DFT results

Q: What does r2SCAN+rVV10 give for monoclinic Ga₁₅NiSi₈Te₈ [C2]?
A: The K0 is 59 GPa.

Task: estimate the HSE06 result for orthorhombic Au₂CaP₄ [Fddd].
Answer: calculated min. direct gap 1.00 eV and calculated energy gap including spin-orbit interaction 0.43 eV

Q: What does HSE06 give for orthorhombic K₂O₄TiZn [Pca2₁]?
A: The calculated band gap is 5.38 eV.

Task: estimate the r2SCAN result for tetragonal Ba₃Np₂O₇ [I4/mmm].
Answer: volume 18.3 A^3/atom

Task: estimate the a hydrogen-like model (on r2SCAN's band mass) result for the C interstitial in tetragonal bismuth oxytelluride [I4/mmm] (remark: a hydrogen-like estimate).
Answer: donor depth below Ec 0.00 eV and distance of the deepest charge transition level from the closer band edge 0.00 eV

Q: What does r2SCAN+rVV10 give for cubic Mo₃NZn₂(2 1 1) [P4₁32]?
A: The surface energy γ is 2.61 J m-2.

Q: What does r2SCAN+rVV10 give for K3Ag4Te4 [Pbam]?
A: The K0 is 24 GPa.

Task: estimate the r2SCAN result for tetragonal AlCaGaSe₄ [P4/nbm].
Answer: shear modulus of elasticity 21 GPa and Young's modulus E 53 GPa

Task: estimate the r2SCAN+rVV10 result for monoclinic Br₃CdK [C2/c].
Answer: ρ 4.17 g/cc, formation energy ΔEcp relative to the most competing phases 64 meV atom⁻¹ and E_coh 2.72 eV atom⁻¹

Q: What does r2SCAN+rVV10 give for SrY2Te4 [P2/m]?
A: The shear modulus of elasticity is 22 GPa and the Young's modulus E is 55 GPa.

Q: What does r2SCAN+rVV10 give for CaInO2Cl [C2/m]?
A: The CB to CB+1 separation ΔE at the CBM k-point is 3.04 eV, the minimum splitting between the top two valence bands near the VBM is 0.00 eV, the minimum eigenvalue of the hole effective-mass tensor is 2.27 m0, the hole effective mass in the heaviest direction is 45.59 m0, the magnitude of the exchange splitting of the valence band edge is 0.00 eV and the vertical energy spacing from the valence band edge to the next band below is 0.30 eV.

Q: What does r2SCAN give for orthorhombic B₁₀Ra₅Rh₁₄ [Fmmm]?
A: The shear modulus of elasticity is 80 GPa and the Young's modulus E is 206 GPa.